DFT (r2SCAN) gives Zr at the fcc Cu Σ5 (210)[001] symmetric tilt GB (areal solute density 1/0.86 nm⁻²) (remark: only its sign was checked against measurements) a Rice-Wang change in the work of separation per solute atom (negative if embrittling) (solute at its most stable site on either fracture surface) of 0.65 eV and a change in the work of separation per area (solute at its most stable site on either fracture surface) of 0.12 J/m².